Calculated properties

Calculations on rhombohedral Cd<sub>2</sub>Zn<sub>2</sub>TeSe<sub>3</sub> (R3m) with PW91 (remark: doubtful: it includes the strain energy of another functional's geometry) yield a mixing enthalpy with respect to R3m CdZnTe<sub>2</sub> and R3m CdZnSe<sub>2</sub> of 31.81 meV atom⁻¹.